Calculated properties

formula  space group  functional  field gradient Vzz (Ta) [×10²¹ V/m²]  field gradient's asymmetry (Ta)  quadrupole coupling size (Ta) [MHz]  highest NQR line (Ta) [MHz]  field gradient Vzz (Cr) [×10²¹ V/m²]  field gradient's asymmetry (Cr)
Cr1 P4 Ta1  Cm  r²SCAN  10.7  0.45  823  173  -3.15  0.29